Calculations on tetragonal iridium(IV) oxide (P42/mnm) (rutile-type structure, in tension along [100], other stresses relaxed) with DFT (r2SCAN) (remark: run without spin, though a magnetic state lies lower at the highest stress) yield a d(Ir–O) of the most stretched bond at tensile strain ε = 0% of 1.958 angstrom, a d(Ir–O) of the most stretched bond at tensile strain ε = 1% of 1.960 angstrom, a d(Ir–O) of the most stretched bond at tensile strain ε = 2.5% of 1.962 angstrom, a d(Ir–O) of the most stretched bond at tensile strain ε = 5% of 1.968 angstrom, a d(Ir–O) of the most stretched bond at tensile strain ε = 7.5% of 1.975 angstrom and a d(Ir–O) of the most stretched bond at tensile strain ε = 10% of 1.983 angstrom.